{"formula": "VPO5", "sg": "P42/mbc", "case": "+1% uniaxial strain along [001]", "xc": "HSE06", "me* [m_0]": 2.83}
{"formula": "La3RuSn", "sg": "Pm-3m", "case": "P = 4 GPa", "xc": "optPBE-vdW", "D(E) averaged from about 0.2 eV below to about 0.2 eV above EF [states/eV per atom]": 0.571}
{"formula": "Sc2Pt8P", "sg": "P4/mmm", "xc": "SevenNet-l3i5 (machine-learned potential)", "modulus of rigidity (Hill average) [GPa]": 63.55, "Young's modulus (Voigt–Reuss–Hill average) [GPa]": 171.8, "second-order elastic constant C11 [GPa]": 267.7, "second-order elastic constant C12 [GPa]": 158.3, "second-order elastic constant C13 [GPa]": 148.8, "second-order elastic constant C33 [GPa]": 288.3}
{"formula": "Pb7S2Se2Te3", "sg": "C2/m", "xc": "PET-OMat-S (machine-learned potential)", "remark": "without LO-TO splitting", "top zone-centre optical mode [cm-1]": 171}
{"formula": "LiRhNiGa", "sg": "F-43m", "xc": "r2SCAN", "remark": "without LO-TO splitting", "top zone-centre optical mode [cm-1]": 467}
{"formula": "CoGaAl", "sg": "P42/mmc", "xc": "WC", "calculated band gap Eg [eV]": 0.00}
{"formula": "Pb3F4Br2", "sg": "P-3m1", "xc": "HSE06", "formation energy per atom [eV atom⁻¹]": -1.95}
{"formula": "Ni3AuSn2Sb", "sg": "Cm", "xc": "MACE-MPA-0 (machine-learned potential)", "bulk elastic modulus [GPa]": 95}
{"formula": "NiV2S4", "sg": "C2/m", "case": "same cell size and shape as NiAl2S4", "xc": "PBEsol", "bulk elastic modulus [GPa]": 60}
{"formula": "Sc2FeIr2CoAl2", "sg": "P-4m2", "xc": "MACE-MPA-0 (machine-learned potential)", "formation energy per atom [eV atom⁻¹]": -0.68}
{"formula": "blue gold (AuIn2)", "case": "[111] axis strained uniaxially by -0.75%", "xc": "LDA", "D(E) averaged from about 0.2 eV below to about 0.2 eV above EF [states/eV per atom]": 0.345, "avg. Fermi velocity vF [10⁵ m/s]": 11.56}
{"formula": "TcPt3O6", "sg": "Cmmm", "case": "(010) plane strained biaxially by -3%", "xc": "rev-vdW-DF2", "D(E) averaged from about 0.2 eV below to about 0.2 eV above EF [states/eV per atom]": 0.500, "total energy per atom referenced to zero strain [meV per atom]": 18.62, "average in-plane stress (tensile positive) [GPa]": -8.257}